- LaAg4Al2, (100) film, about 10 Å thick (on the ordered crystal's own axes), with Li for the outermost Ag: PBEsol average nearest-neighbor distance 2.740 Å, vertical distance between the top and bottom atoms 10.03 Å, shortest interatomic distance between a substituted site and the remainder of the film 2.736 Å
- Ru2GeSn (P4/mmm), (110) surface, 6.5 Å film: r2SCAN average nearest-neighbor distance 2.601 Å, vertical distance between the film's topmost and bottommost nuclei 4.851 Å, separation of the closest pair of atoms 2.509 Å
- K2OsBr6 (C2/m), (001) surface, 5.9 Å film: HSE06 average nearest-neighbor distance 2.680 Å, vertical distance between the film's topmost and bottommost nuclei 3.148 Å, separation of the closest pair of atoms 2.466 Å
- N1 Pt1 V3 (C2/m), (110) surface, 10.6 Å film: r2SCAN average nearest-neighbor distance 2.083 Å, vertical distance between the film's topmost and bottommost nuclei 9.646 Å, separation of the closest pair of atoms 1.903 Å
- Ag2 S3 Si1 (Cmc2_1), (100) surface, 11.4 Å film: HSE06 average nearest-neighbor distance 2.242 Å, vertical distance between the film's topmost and bottommost nuclei 9.570 Å, separation of the closest pair of atoms 2.073 Å
- IrCu8 (I4/mmm), (100) surface, 7.6 Å film: r2SCAN average nearest-neighbor distance 2.476 Å, vertical distance between the film's topmost and bottommost nuclei 6.189 Å, separation of the closest pair of atoms 2.413 Å
- Ba1 Rh2 Zn1 (R-3m), (11-20) surface, 8.8 Å film: r2SCAN average nearest-neighbor distance 2.616 Å, vertical distance between the film's topmost and bottommost nuclei 6.998 Å, separation of the closest pair of atoms 2.486 Å
- C1 N1 Nb2 (Imm2), (100) surface, 8.9 Å film: r2SCAN average nearest-neighbor distance 2.144 Å, vertical distance between the film's topmost and bottommost nuclei 7.290 Å, separation of the closest pair of atoms 2.007 Å
- Mg5Cu (P-62m), (10-10) surface, 18.4 Å film: r2SCAN average nearest-neighbor distance 2.934 Å, vertical distance between the film's topmost and bottommost nuclei 16.74 Å, separation of the closest pair of atoms 2.886 Å
- Co4PtNi4 (I4/mmm), (110) surface, 21.2 Å film: r2SCAN (remark: doubtful: the run may have ended in a false, metastable or unconverged electronic or spin state) average nearest-neighbor distance 2.421 Å, separation of the closest pair of atoms 2.376 Å
- Co2 Cu3 Ni1 (P3m1), (11-20) surface, 6.2 Å film: PBEsol average nearest-neighbor distance 2.376 Å, vertical distance between the film's topmost and bottommost nuclei 4.921 Å, separation of the closest pair of atoms 2.263 Å
- Co2 Ga1 Zn2 (P4/mbm), (100) surface, 8.8 Å film: PBEsol average nearest-neighbor distance 2.335 Å, vertical distance between the film's topmost and bottommost nuclei 7.377 Å, separation of the closest pair of atoms 2.222 Å
- Hf2 Ta1 Te6 (C2/m), two-dimensional crystal, 1 layer: r²SCAN+D3(BJ) average nearest-neighbor distance 2.840 Å, vertical distance between the top and bottom atoms 3.571 Å, a 3.872 Å, lattice parameter b 20.14 Å
- Sc3RuPt2 (P4/mmm), (110) surface, 4.6 Å film: r2SCAN average nearest-neighbor distance 2.625 Å, vertical distance between the film's topmost and bottommost nuclei 2.364 Å, separation of the closest pair of atoms 2.581 Å
- La1 Se1 Sn1 (I4/mmm), (100) surface, 6.3 Å film: r2SCAN average nearest-neighbor distance 2.937 Å, vertical distance between the film's topmost and bottommost nuclei 4.515 Å, separation of the closest pair of atoms 2.868 Å
- Hf1 La1 N3 Nb1 (P2_1/m), (100) surface, 5.6 Å film: r2SCAN average nearest-neighbor distance 2.151 Å, vertical distance between the film's topmost and bottommost nuclei 4.081 Å, separation of the closest pair of atoms 2.044 Å